DFT results

chlorinated m-HfO2(-111) with 2.3 terminal Cl and 6.9 bridging Cl per nm², recoil ejection of HfCl from the surface, Hf at z_top − 2.88 Å (z_top = highest atom), HfCl kicked as one unit along the outward normal with its shared ligands, bonded to the surface via 6 Hf-O, 1 Hf-Cl and 1 Cl-Hf, A = 1.31 nm², T = 0 K, 15.58 eV recoil, single trajectory, fragment = kicked atoms + ligands that went with them − any that came off by r²SCAN molecular dynamics (remark: may be off, as the trajectory didn't conserve energy well) → maximum restoring force on the departing fragment 5.10 eV/Å, rise of the departing fragment at the greatest force 0.81 Å